Computed values

| compound | case | theory | remark | ¹⁷O QCC (C_Q) [MHz] |
|---|---|---|---|---|
| low-density amorphous structure of InGaZnO4 at 5.24 grams per cubic centimetre | O atom (bonded to 1 In and 2 Zn; 3.07 Å from the defect) at an O vacancy holding one H (charge +1; as H on metal; the missing O was bonded to 2 Ga and 1 Zn; nearest metals Ga at 1.8 Å, Zn at 2.0 Å, Ga at 2.7 Å, Zn at 3.1 Å and Zn at 3.6 Å) | HSE06 on r2SCAN geometries | such values missed their lab check; a learned potential made the glass | 4.12 |